crystal, space group, system, theory, remark, result
MnAl, Pm-3m, "Mg substituting for Mn, 1 in 16", r2SCAN+rVV10, -, density of states within about 0.4 eV of the Fermi level 0.490 states/eV per atom; spin polarisation near the Fermi level -39.14 %; largest spin moment on one atom 3.409 μB
Pt2S2SeTe, Cm, -, optB88-vdW, "doubtful: the average over energy may be far from the value at the Fermi level itself, and can even change the other way", density of states within about 0.4 eV of the Fermi level 0.227 states/eV per atom
Rh3Al, "P4/mbm, no. 127", "Pb substitutional on Al, 1 of 8 replaced", HISS, -, density of states within about 0.4 eV of the Fermi level 0.464 states/eV per atom
FeCo2PdN, P2/m, "S substituting for N, 1 in 6", LDA, -, density of states within about 0.4 eV of the Fermi level 1.084 states/eV per atom; spin polarisation near the Fermi level -47.02 %; net spin moment of the cell 33.39 μB; largest spin moment on one atom 2.506 μB
TiCo4Au, "F-43m, no. 216", "vanadium substitutional on Ti, 1 of 4 replaced", PBEsol, doubtful, density of states within about 0.4 eV of the Fermi level 1.248 states/eV per atom; spin polarisation near the Fermi level -60.63 %; largest spin moment on one atom 1.436 μB
W2MoSiC4, "P3m1, no. 156", -, HSE06, -, density of states within about 0.4 eV of the Fermi level 0.372 states/eV per atom
Sr2CaIr, Pnma, -, r2SCAN+SOC, -, density of states within about 0.4 eV of the Fermi level 0.527 states/eV per atom
Ir2Ni10CuAu3, "Pmmm, no. 47", -, r2SCAN, -, density of states within about 0.4 eV of the Fermi level 1.062 states/eV per atom
MgIrCuAl, "F-43m, no. 216", "neutral antisite Ir on the Cu sublattice, 32-atom host supercell", HSE06, -, density of states within about 0.4 eV of the Fermi level 0.303 states/eV per atom
Sc4CBiPb, "Cmcm, no. 63", -, r2SCAN+rVV10+SOC, -, density of states within about 0.4 eV of the Fermi level 0.606 states/eV per atom
CSi7, P-4m2, "neutral Si vacancy (site 1 of 4), 32-atom cell", PBEsol, -, density of states within about 0.4 eV of the Fermi level 0.180 states/eV per atom
niobium monosulfide (NbS), "P-3m1, no. 164", -, r2SCAN+SOC, -, density of states within about 0.4 eV of the Fermi level 0.605 states/eV per atom
TaW3S2Se6, "Pm, no. 6", "As substitutional on Se (site 5 of 6), 1 of 12 replaced", r2SCAN+D3(BJ), -, density of states within about 0.4 eV of the Fermi level 0.380 states/eV per atom
HfZrPd2Cu2Al2, P-4m2, "neutral Hf vacancy, 32-atom cell", HSE06, -, density of states within about 0.4 eV of the Fermi level 0.365 states/eV per atom
rock-salt MnN, Fm-3m, "Bi substituting for Mn, 1 in 16", HSE06, not the ground state, density of states within about 0.4 eV of the Fermi level 0.206 states/eV per atom; spin polarisation near the Fermi level 95.93 %; largest spin moment on one atom 3.947 μB
L12 Fe3Ge, -, "Si substitutional on Ge, 25% Si substitution", r2SCAN, -, density of states within about 0.4 eV of the Fermi level 0.505 states/eV per atom; spin polarisation near the Fermi level -7.68 %; net spin moment of the cell 29.89 μB; largest spin moment on one atom 2.580 μB
Ti3C2Si, P63/mmc, -, SCAN+rVV10, -, density of states within about 0.4 eV of the Fermi level 0.293 states/eV per atom
rocksalt scandium monoselenide, -, "Al substitutional on Sc, 1 of 16 replaced", r2SCAN, -, density of states within about 0.4 eV of the Fermi level 0.549 states/eV per atom
Ag5Sn, "R32, no. 155", "Cu substitutional on Ag (next to 10 Ag and 2 Sn), 1 of 20 replaced", PBEsol, -, density of states within about 0.4 eV of the Fermi level 0.271 states/eV per atom
Ca2RhIn3, R-3m, "Sr substituting for Ca, 1 in 8", r2SCAN+D3(BJ), -, density of states within about 0.4 eV of the Fermi level 0.482 states/eV per atom
NbVW, "Imma, no. 74", -, r2SCAN+SOC, -, density of states within about 0.4 eV of the Fermi level 0.523 states/eV per atom
purple plague (AuAl2), Fm-3m, "Ir substituting for Al, 1 in 16", r2SCAN, -, density of states within about 0.4 eV of the Fermi level 0.335 states/eV per atom
ordered Al0.125In0.875, "P-6m2, no. 187", -, PBEsol, -, density of states within about 0.4 eV of the Fermi level 0.457 states/eV per atom; energy of mixing from Al and In in the P63/mmc structure 56.71 meV/atom
VSnS2Se2, "Cm, no. 8", "Sb substitutional on Se (next to 1 Sn and 2 V), 1 of 12 replaced", r2SCAN, -, density of states within about 0.4 eV of the Fermi level 0.346 states/eV per atom; spin polarisation near the Fermi level 60.12 %; net spin moment of the cell 8.923 μB; largest spin moment on one atom 1.675 μB
Ti12PtIn3, "P4/mmm, no. 123", "neutral Ti vacancy (site 4 of 5), 32-atom host supercell", HSE06, -, density of states within about 0.4 eV of the Fermi level 0.902 states/eV per atom
Hf6PtIn2, "P-62m, no. 189", "neutral B interstitial, 27-atom host supercell", PBEsol, -, density of states within about 0.4 eV of the Fermi level 0.829 states/eV per atom
Nb5Au2, I4/mmm, "neutral Au vacancy, 35-atom cell", r2SCAN, -, density of states within about 0.4 eV of the Fermi level 0.890 states/eV per atom
Ti4CSb2P, "P-3m1, no. 164", "Pb substitutional on Sb, 1 of 8 replaced", r2SCAN, -, density of states within about 0.4 eV of the Fermi level 0.600 states/eV per atom
α′-Ag3In, "Pm-3m, no. 221", "Li substitutional on Ag, 1 of 24 replaced", PBEsol, doubtful, density of states within about 0.4 eV of the Fermi level 0.312 states/eV per atom
MnFe2Co2, "P3m1, no. 156", "Ga substitutional on Fe (next to 9 Fe and 3 Mn), 6.25% Ga substitution", PBEsol, doubtful, density of states within about 0.4 eV of the Fermi level 1.327 states/eV per atom; spin polarisation near the Fermi level 0.75 %; net spin moment of the cell 24.63 μB; largest spin moment on one atom 1.893 μB
LaZnSn, "P63/mmc, no. 194", "Zr substitutional on La (site 1 of 2), 1 of 12 replaced", HSE06, -, density of states within about 0.4 eV of the Fermi level 0.253 states/eV per atom
Cu4Te2S, "P21/m, no. 11", "neutral Cu vacancy (site 2 of 3), 28-atom host supercell", HSE06, -, density of states within about 0.4 eV of the Fermi level 0.383 states/eV per atom